Simulation summary

r2SCAN+D3(BJ) predicts that C2H6N4Se2 (#14) (+0.5% biaxial strain in the (001) plane) has a hole conductivity effective mass (directional harmonic mean) of 1.403 m0.
MACE-MPA-0 (machine-learned potential) gives Bi2InS4 (#55) (remark: doubtful: it relaxed to a cell whose proportions differ from the given one's by over 8%) a V/N of 26.8 Å³/atom.